Calculated properties

Calculations on TiTaO3 (P-62m) with r2SCAN+U yield a formation energy of -2.70 eV per atom.